Formula, Symmetry, Case, Functional, Result
Hf2Ti3C4, C2/m, (31-2) facet, r2SCAN meta-GGA, work function Φ 3.62 eV
RbLuSe2, R-3m, -, r2SCAN+rVV10, shear elastic modulus 28 GPa; Young's modulus 69 GPa
half-Heusler LiMgBi, F-43m, "neutral Mg vacancy, Mg-rich", r2SCAN meta-GGA, formation enthalpy 2.29 eV
Mn4Co5Ga, P4/mmm, -, r2SCAN meta-GGA, shear elastic modulus 112 GPa; Young's modulus 280 GPa
Sn2Ge2O7, P-1, -, a search for surface states (r2SCAN), theoretical extent of unoccupied surface states into the band gap 0.49 eV; theoretical extent of occupied surface states into the band gap 0.00 eV; theoretical total extent of surface states into the band gap 0.49 eV
Li3FeO3, Pnma, -, "harmonic phonons (r2SCAN+U, with PBEsol+U's Born charges)", "lowest q = 0 optical phonon wavenumber at the r2SCAN+U level (negative for an unstable mode) 111 cm⁻¹; highest Γ-point phonon frequency without LO-TO splitting (r2SCAN+U) 739 cm⁻¹; minimum phonon frequency over cell-doubling q-points calculated with r2SCAN+U (negative values indicate imaginary modes) 81 cm⁻¹; largest imaginary phonon frequency (r2SCAN+U, reported as negative, 0 if none) 0 cm⁻¹; highest r2SCAN+U phonon frequency 762 cm⁻¹; average phonon frequency (r2SCAN+U) 394 cm⁻¹"
Sr3Ga3Ge2SbO14, P321, -, HSE06 hybrid DFT, net magnetic moment μ 0.00 μB/atom
YNiCuSi2, I-4m2, -, r2SCAN meta-GGA, lowest antisite pair formation energy -0.13 eV